First-principles data

crystal & space group & system & method & remark & result \\
\hline
Mo$_{2}$C (molybdenum carbide) & Pbcn & Cl hopping between interstitial positions, [010] direction, where diffusivity is lowest & PBEsol + harmonic transition-state theory on rescaled r²SCAN geometries and vibrations & not checked against measurements; the lowest interstitial has a host atom off its site, which may take a high barrier to reach; in the undisturbed crystal it would dissolve less, bind to vacancies more strongly and perhaps move faster; the small cell strains the saddle, raising its energy; one saddle of the network is mostly a move of host atoms, with an assumed prefactor; most of the impurity would be trapped at vacancies, so a measured diffusivity would be lower; reaching this path from the most stable site may cost more & log10 of the diffusion coefficient in m²/s at 100 °C -41.5; log10 of the diffusion coefficient in m²/s at 400 °C -25.9; log10 of the diffusion coefficient in m²/s at 800 °C -18.7; effective activation energy of diffusivity, −k$_{B}$ d(ln D)/d(1/T), at 400 °C 2.58 eV; log₁₀ of the diffusivity prefactor in m²/s at 400 °C -6.6 \\
Ti$_{2}$N (titanium nitride) & P4$_{2}$/mnm & I hopping between interstitial positions, direction of minimum diffusivity, lying in the (001) plane & r²SCAN + harmonic transition-state theory & not checked against measurements; the lowest interstitial has a host atom off its site, which may take a high barrier to reach; in the undisturbed crystal it would dissolve less, bind to vacancies more strongly and perhaps move faster; the small cell strains the interstitial, raising its energy; the small cell strains the saddle, raising its energy; one saddle of the network is mostly a move of host atoms, with an assumed prefactor; most of the impurity would be trapped at vacancies, so a measured diffusivity would be lower; reaching this path from the most stable site may cost more & log10 of the diffusion coefficient in m²/s at 100 °C -34.9; log10 of the diffusion coefficient in m²/s at 400 °C -22.3; log10 of the diffusion coefficient in m²/s at 800 °C -16.5; effective activation energy of diffusivity, −k$_{B}$ d(ln D)/d(1/T), at 400 °C 2.08 eV; log₁₀ of the diffusivity prefactor in m²/s at 400 °C -6.7 \\
NbAl3 & I4/mmm & P migration by the interstitial mechanism, in the fastest direction, within the (001) plane & PBEsol + harmonic transition-state theory on rescaled r²SCAN geometries and vibrations & not checked against measurements; most of the impurity would be trapped at vacancies, so a measured diffusivity would be lower & log10 of the diffusion coefficient in m²/s at 100 °C -15.2; log10 of the diffusion coefficient in m²/s at 400 °C -11.3; log10 of the diffusion coefficient in m²/s at 800 °C -9.5; effective activation energy of diffusivity, −k$_{B}$ d(ln D)/d(1/T), at 400 °C 0.65 eV; log₁₀ of the diffusivity prefactor in m²/s at 400 °C -6.5 \\
one additional B atom incorporated in an amorphous Ta$_{36}$Si$_{14}$N$_{50}$ matrix & - & ensemble average over cells, tunneling effects ignored & RPBE + harmonic transition-state theory on rescaled r²SCAN geometries and vibrations & not checked against measurements; the glass itself settled at a site, which makes this unsure; the glass itself settled at a saddle, which makes this unsure; a most stable site has a host atom moved to another place, and a lower one may have been missed; for H in metallic glasses such barriers are mostly above the measured ones; a learned potential made the glass; may be off by several orders of magnitude & log₁₀ D (D in m²/s) at 25 °C -49.6; log₁₀ D (D in m²/s) at 100 °C -41.0; log₁₀ D (D in m²/s) at 400 °C -25.7 \\
one additional He atom incorporated in an amorphous Ti$_{37}$Al$_{27}$C$_{36}$ matrix & - & ensemble average over cells, tunneling effects ignored & r²SCAN + harmonic transition-state theory & not checked against measurements; a site's energy may be too low, if the glass itself settled; a cell of the glass isn't fully settled; the settled glass's own saddles weren't calculated, which makes the barrier unsure; a most stable site has a host atom moved to another place, and a lower one may have been missed; for H in metallic glasses such barriers are mostly above the measured ones; a learned potential made the glass; may be off by several orders of magnitude & log₁₀ D (D in m²/s) at 25 °C -30.4; log₁₀ D (D in m²/s) at 100 °C -25.6; log₁₀ D (D in m²/s) at 400 °C -17.1 \\
ZrB$_{2}$ (zirconium boride) & P6/mmm & C hopping between interstitial positions, C replacing and ejecting B, fast direction in (001) & r²SCAN + harmonic transition-state theory & not checked against measurements; most of the impurity would be trapped at vacancies, so a measured diffusivity would be lower & log10 of the diffusion coefficient in m²/s at 100 °C -23.6; log10 of the diffusion coefficient in m²/s at 400 °C -15.8; log10 of the diffusion coefficient in m²/s at 800 °C -12.1; effective activation energy of diffusivity, −k$_{B}$ d(ln D)/d(1/T), at 400 °C 1.31 eV; log₁₀ of the diffusivity prefactor in m²/s at 400 °C -6.0 \\
Ta$_{4}$N$_{5}$ (tantalum nitride) & I4/m & B hopping between interstitial positions, direction of minimum diffusivity, lying in the (001) plane & RPBE + harmonic transition-state theory on rescaled r²SCAN geometries and vibrations & not checked against measurements; the barrier for three-dimensional diffusion is at rougher settings; one hop wasn't confirmed by a DFT saddle, so a barrier may be higher; a lower path may have been missed; most of the impurity would be trapped at vacancies, so a measured diffusivity would be lower & log10 of the diffusion coefficient in m²/s at 100 °C -48.8; log10 of the diffusion coefficient in m²/s at 400 °C -29.8; log10 of the diffusion coefficient in m²/s at 800 °C -21.0; effective activation energy of diffusivity, −k$_{B}$ d(ln D)/d(1/T), at 400 °C 3.15 eV; log₁₀ of the diffusivity prefactor in m²/s at 400 °C -6.2 \\
Re & P63/mmc & O migration by the interstitial mechanism, in the fastest direction, along [001] & PBEsol + harmonic transition-state theory on rescaled r²SCAN geometries and vibrations & the same calculation in r2SCAN missed its lab check on diffusivities; reaching this path from the most stable site may cost more & log10 of the diffusion coefficient in m²/s at 100 °C -20.9; log10 of the diffusion coefficient in m²/s at 400 °C -14.5; log10 of the diffusion coefficient in m²/s at 800 °C -11.4; effective activation energy of diffusivity, −k$_{B}$ d(ln D)/d(1/T), at 400 °C 1.08 eV; log₁₀ of the diffusivity prefactor in m²/s at 400 °C -6.4 \\